Simulation summary

## amorphous Al2O3 with 7.2 OH per nm², MoCl5 adsorbed on a full inhibitor layer of 1,3-diisopropylimidazol-2-ylidene (bound by IiPr → IiPr*; 0.9 per nm²), 1.11 nm² cell
HSE06-D3(BJ)//r2SCAN+rVV10 results
remark: not checked against measurements; one patch of a glass that a learned potential made; the slab has a lower form
adsorption energy of the intact molecule, negative when bound: -2.18 eV

## gaseous GaMe2(dmp), name: (3-dimethylaminopropyl)dimethylgallium
ωB97M-V without VV10//ωB97X-D3(BJ) results
remark: not checked against measurements
orientationally averaged static electronic polarizability: 18.3 Å3

## gas-phase dissociative electron attachment e⁻ + Ir(CNMe) → Ir⁻ + CNMe, CNMe: methyl isocyanide
CCSD(T)//ωB97X-D3(BJ) results
remark: not checked against measurements; some of this molecule's thresholds have a large triples correction
0 K thermochemical threshold energy: 1.11 eV

## gas-phase dissociation NHMe → CH2=NH + H, parent molecule: methylaminyl radical
PBE0-D3(BJ)//ωB97X-D3(BJ) results
remark: not checked against measurements
bond dissociation energy D_0: 1.45 eV

## free-standing (101) slab of tetragonal (P42/nmc) Hf₀.₅Zr₀.₅O₂ with 5 cation layers, indices in the a, b, c = 3.6, 3.6, 5.2 Å setting, Hf/Zr alternating plane by plane, after adsorption of 1 HCl per side per 45 Å² cell
r2SCAN+rVV10 results
remark: not checked against measurements
mean effective coordination number CN_eff for cation plane 1 from the top surface and its counterpart from the bottom surface: 5.9
mean effective coordination number CN_eff for cation plane 2 from the top surface and its counterpart from the bottom surface: 6.75
mean effective coordination number CN_eff for cation plane 3 from the top surface and its counterpart from the bottom surface: 6.8

## gaseous MnCl2⁺, quintet, cation of: manganese dichloride
PBE0-D3(BJ)//ωB97X-D3(BJ) results
septet electronic energy relative to the quintet: 0.49 eV

## clean NiSi(010) (Pnma setting, b the shortest axis), surface Si atom (bonded to 4 Ni and Si, and to Al of the adsorbate; 0.1 Å above the adsorbate-free surface's top heavy atom; one of 2 alike) beside reacted AlHMe2 (split into CH4Al (on Ni and Si) and CH3 (on Si)), adsorption density 0.89 nm⁻²
r2SCAN on r2SCAN+rVV10 geometries results
remark: the thin slab distorts; the surface is metastable, as it has a lower form; other products may be lower
ground-state Bader charge of Si: -0.19 e
QTAIM charge of Si in the presence of the core hole, including the hole's charge: -0.83 e

## amorphous In₂O₃, nearest metal to an H on metal at an O vacancy holding two H (charge 0)
HSE06 ΔSCF on r2SCAN geometries results
remark: not checked against measurements; a learned potential made the glass; some sites aren't minima in HSE06; some sites include a lasting rearrangement of the glass
site-averaged In 3d CLS (8 In sites, site BE minus mean In BE in the defect-free film): 0.20 eV
In 3d binding energy minus its mean value in the defect-free film (minimum over 8 In sites): -0.35 eV
maximum ΔE_B(In 3d) over 8 In-occupied sites, referenced to the mean for In in the defect-free film: 0.57 eV
1σ spread of the In 3d core-level binding-energy shift over 8 sites where that atom is In: 0.29 eV

## α-AlF₃(011̄2), five-coordinated site, reaction Al* + en(g) → Al(en)* (en = ethylenediamine) at a top Al atom (originally bonded to 5 F), 1.92 nm² slab cell
ωB97M-V//r2SCAN+rVV10 results
remark: not checked against measurements
reaction energy of the ligand's uptake: -3.28 eV

## 3C-SiC [F4̄3m, no. 216], Si-site La, charge state -1
r2SCAN results
interatomic separation r(La-C) for the 4 C atoms closest to La: 2.30 angstrom
La–C stretching force constant for the 4 nearest C neighbors: 10.5 eV/Å²

## gas-phase dissociative ionization e⁻ + Ru(EtCp)Me(CO) → RuMe(CO) + EtCp⁺ + 2 e⁻
ωB97M-V//ωB97X-D3(BJ) results
remark: not checked against measurements; a ground state's spin is unsure
0 K thermochemical threshold energy: 11.75 eV

## SiO₂ on biaxially strained Si₀.₅Ge₀.₅(001) (in-plane lattice constant of Si), Si dangling bond (backed by two Si and one Ge, a model of the Pb1 centre) near the interface, 1.0 Å into the Si0.5Ge0.5 from interface 1, total charge +1, reaction: Si-H + H on an anion → bare Si + H2
HISS results
remark: one path at one site in one model; the products have a lower arrangement; the same calculation in HSE06 missed its lab check
final-state energy minus the summed energies of the lone neutral dangling bond, gas-phase H₂ and a hole at the Si₀.₅Ge₀.₅ valence band edge: 0.35 eV

## 2×1-reconstructed Si(001), otherwise H-terminated, reaction SiH3CH3(g) → SiH3* + CH3* (dissociative adsorption; SiH3 goes to the Ge atom and CH3 to the Si atom) at neighbouring atoms of two dimers in one row (bare Si and bare Ge), in-plane supercell area 2.36 nm²
transition-state theory on RPBE//r2SCAN+rVV10 results
remark: r2SCAN+rVV10 missed its lab check on barriers
common logarithm of the barrier-crossing frequency per free site, in s⁻¹, from the gas at 1 Torr and 400 °C: -6.9
common logarithm of the barrier-crossing frequency per free site, in s⁻¹, from the gas at 1 Torr and 600 °C: -4.9
common logarithm of the barrier-crossing frequency per free site, in s⁻¹, from the gas at 1 Torr and 800 °C: -3.6
common logarithm of the barrier-crossing frequency per free site, in s⁻¹, from the gas at 1 Torr and 1000 °C: -2.7

## a-InGaZnO₄, reaction In-O + H2O → In-OH + H-O of one molecule with one In-O bond, at one 2.09 Å bond picked as typical, with the attacked In bonded to 5 O, and the leaving O to 1 Ga, 1 Zn and 1 In at angles of 102° and 137° to the bond
transition-state theory on r2SCAN+rVV10 results
remark: not checked against measurements; a learned potential made the glass; other bonds change too; the search is unsure in glasses with a metal; rough, as the saddle's unstable mode wasn't resolved; the attacked bond doesn't fully break; no tunnelling or back reaction
common logarithm of the rate per bond in s⁻¹ at sorption equilibrium with 1 bar of gas at 400 °C: -4.5
common logarithm of the rate per bond in s⁻¹ at sorption equilibrium with 1 bar of gas at 900 °C: -0.7

## the gas-phase reaction GeH2 → GeH + H
a collision-limit estimate on ωB97M(2)//PBE0-D3(BJ) results
remark: not checked against measurements
maximum possible log10 k∞ at 200 °C, k∞ in s⁻¹: -15.9
maximum possible log10 k∞ at 300 °C, k∞ in s⁻¹: -10.4
maximum possible log10 k∞ at 400 °C, k∞ in s⁻¹: -6.4

## the gas-phase dissociative ionization e⁻ + GeMe2(OMe) → GeMe2 + OCH3⁺ (rearranged) + 2 e⁻
ωB97M-V//ωB97X-D3(BJ) results
remark: not checked against measurements; a structure keeps a stray imaginary mode
0 K thermochemical threshold energy: 9.74 eV

## gas-phase reaction MgCl(NEt2) → MgCl + NEt2
ωB97M(2)//PBE0-D3(BJ) results
remark: not checked against measurements
bond dissociation enthalpy at 298 K: 286.3 kJ mol⁻¹

## gaseous Ir(acac)(C4H6), name: (acetylacetonato)(butadiene)iridium
binary-encounter-Bethe (BEB) theory on Hartree-Fock orbitals with an ωB97M-V threshold results
remark: not checked against measurements; Hartree-Fock's electronic state may differ from DFT's
electron-impact total ionization cross section (TICS) at 8 eV: 0.187 Å²
electron-impact total ionization cross section (TICS) at 10 eV: 0.859 Å²
electron-impact total ionization cross section (TICS) at 12 eV: 2.35 Å²
electron-impact total ionization cross section (TICS) at 15 eV: 4.97 Å²
electron-impact total ionization cross section (TICS) at 20 eV: 10.8 Å²
electron-impact total ionization cross section (TICS) at 30 eV: 19.9 Å²

## gaseous SiMe2Cl2, name: dichlorodimethylsilane
ωB97X-D3(BJ) results
distance between the central Si atom and a coordinating C atom: 1.850 angstrom
distance between the central Si atom and a coordinating Cl atom: 2.055 angstrom
C–Si–C valence angle: 114 deg
θ_C-Si-Cl: 109 deg
Cl–Si–Cl valence angle: 108 deg

## HI adsorbed on Si-terminated ZrSi2(021) (axes c < a < b)
rev-vdW-DF2 results
minimum adsorbate–surface I–Zr distance: 3.07 angstrom
r(I–H) within the adsorbate: 1.69 angstrom

## reaction H₂O + Zr(OH)₃(NHZr(OH)₃) → Zr(OH)₃(NH₂) + Zr(OH)₄ in aqueous solution, undissociated solutes at 1 mol L⁻¹ in pure water, no explicit solvent molecules
ωB97M-V/SMD//B3LYP-D4 results
remark: checked against only a few measurements
ΔG_rxn at 25 °C: -75.2 kJ mol⁻¹
reaction electronic energy: -47.3 kJ mol⁻¹

## reaction AlH(NCO)(g) + e⁻ → AlH⁺(g) + NCO⁻(g) + e⁻
PBE0-D3(BJ)//ωB97X-D3(BJ) results
remark: not checked against measurements
0 K thermochemical threshold energy: 8.63 eV

## dissociation of adsorbed MoO₂Cl₂ into adsorbed MoOCl₂ and O on O-precovered Mo(110) (10.7 O atoms per nm²), slab cell with a surface area of 1.12 nm²
rev-vdW-DF2 results
remark: this method missed its lab check on clean surfaces' barriers; the layer has a lower arrangement that the search missed; the barrier may be far too high, as the path may not begin at the reactant's lowest pose; the layer rearranges into a higher form than its reference, and a lower one may exist
energy of the activated complex relative to the reactant in the gas phase: -2.10 eV
difference in gas-referenced transition-state energy between the covered and clean surfaces (covered − clean): 2.60 eV

## the intermediate in the aqueous cleavage of the Si-O bond of SiF3-OPO(OH)2 (a cluster model of phosphosilicate glass) by OH⁻, 3 further explicit waters, etchant at 1 mol/L, associative path; at this point: adduct
B3LYP-D4/C-PCM results
length of the Si–O bond to the leaving group: 1.757 angstrom